Within r2SCAN on r2SCAN+rVV10 geometries, Y in place of Hf paired with a vacancy of O at the 180° domain wall on (010) in polar orthorhombic (Pca21) Hf0.5Zr0.5O2 (with the tetragonal pattern kept and the polar layers in register, cations ordered in planes that alternate along c, charge +1, defect at (0, 0, 0) and (0.25, -0.25, -0.25) of the non-polar parent's cell, 3-fold O site, one defect per 53 Å² of wall, wall moving with oxygen staying in its cation tetrahedron) (remark: not checked against measurements) is found to have an energy barrier for moving the defect-free domain wall over the same wall area of 0.158 eV.
Within PBEsol on r2SCAN+rVV10 geometries, tetragonal PbTiO3 with K replacing Pb at the 180° domain wall on (100) (under SrTiO3 epitaxial constraint on a and b, charge state -1, defect at (0, 0, 0) in paraelectric-cell coordinates, wall area per defect 65 Å², wall advancing as a flat plane) (remark: not checked against measurements) is found to have an energy barrier for moving the defect-free domain wall over the same wall area of 0.317 eV.